Simulation summary

compound & symmetry & case & method & result \\
\hline
orthorhombic Cu$_3$Pt$_6$WMo$_2$ & #65 & - & OFR2 & computed electronic band gap 0.00 eV \\
orthorhombic PbAgCs$_2$Br$_3$Cl$_3$ & #42 & - & PBEsol & mean bond length at the Br site for 2-fold coordination 2.778 Å \\
tetragonal Al$_2$InNAs$_2$ & #119 & - & r2SCAN & unit cell dimension a 3.824 Å; c-axis length 15.70 Å \\
chalcopyrite zinc tin nitride & - & (110) surface plane, slab thickness = 10.0 Å & MVS & ionisation energy 5.57 eV \\